Calculated properties

When the (210) surface of Hf₂N in No. 58 is calculated with r²SCAN, the surface energy γ is 2.05 J/m^2. We ran r²SCAN on the (221) surface of Pt₃Sb in No. 221 (remark: perhaps lowered by a distortion) and found that its surface energy γ is 0.58 J/m^2.